DFT results

We ran r²SCAN on Li$_3$Tl$_5$Sb (space group P6$_3$/mcm) and found that its mass per unit volume is 8.46 g/cm^3, its energy relative to the most stable decomposition products is 181 meV/atom, its E$_{coh}$ per atom is 2.12 eV/atom and its DOS at E$_F$ is 0.29 per eV per atom.

We ran r²SCAN on CsTa2O5(OH) (space group Cc, no. 9) and found that its mass per unit volume is 6.62 g/cm^3, its energy relative to the most stable decomposition products is -10 meV/atom and its E$_{coh}$ per atom is 6.32 eV/atom.

We ran r2SCAN+rVV10 on Rb$_2$Tl$_2$GeO$_4$ (space group P2$_1$/c) and found that its mass per unit volume is 5.81 g/cm^3, its energy relative to the most stable decomposition products is 43 meV/atom and its E$_{coh}$ per atom is 3.91 eV/atom.

When YInTe (space group P4/nmm) is calculated with r2SCAN+rVV10, the mass per unit volume is 6.59 g/cm^3, the energy relative to the most stable decomposition products is 151 meV/atom, the E$_{coh}$ per atom is 4.19 eV/atom and the DOS at E$_F$ is 0.81 per eV per atom.

When ThRhSb (space group Pnma) is calculated with r2SCAN+rVV10, the mass per unit volume is 10.73 g/cm^3, the E$_{coh}$ per atom is 6.07 eV/atom and the DOS at E$_F$ is 0.049 per eV per atom.

We ran r2SCAN+rVV10 on Cd$_2$Cl$_5$(CN) (space group Cm) and found that its mass per unit volume is 2.84 g/cm^3, its energy relative to the most stable decomposition products is 449 meV/atom and its E$_{coh}$ per atom is 2.97 eV/atom.

When Pt$_2$TlSb (space group P$\bar{6}$m2) is calculated with r²SCAN, the mass per unit volume is 14.16 g/cm^3, the energy relative to the most stable decomposition products is 32 meV/atom, the E$_{coh}$ per atom is 4.32 eV/atom and the DOS at E$_F$ is 0.41 per eV per atom.

We ran r2SCAN+rVV10 on Ag5Hg4P8Cl5 (space group C2/m) and found that its mass per unit volume is 6.11 g/cm^3, its energy relative to the most stable decomposition products is -19 meV/atom and its E$_{coh}$ per atom is 2.83 eV/atom.

We ran r²SCAN on SrGaAsO (space group R3m) and found that its mass per unit volume is 4.92 g/cm^3, its energy relative to the most stable decomposition products is 9 meV/atom and its E$_{coh}$ per atom is 4.38 eV/atom.

When ZnPd(CN)$_4$ (space group I$\bar{4}$m2) is calculated with r²SCAN, the mass per unit volume is 2.49 g/cm^3, the energy relative to the most stable decomposition products is 333 meV/atom and the E$_{coh}$ per atom is 5.31 eV/atom.

When Li$_5$P (space group R3m) is calculated with r²SCAN, the mass per unit volume is 1.04 g/cm^3, the energy relative to the most stable decomposition products is 79 meV/atom, the E$_{coh}$ per atom is 2.33 eV/atom and the DOS at E$_F$ is 0.09 per eV per atom.

We ran r2SCAN+rVV10 on CsPt2Ge2 (space group I4/mmm) and found that its mass per unit volume is 9.08 g/cm^3, its energy relative to the most stable decomposition products is -32 meV/atom, its E$_{coh}$ per atom is 4.71 eV/atom and its DOS at E$_F$ is 0.36 per eV per atom.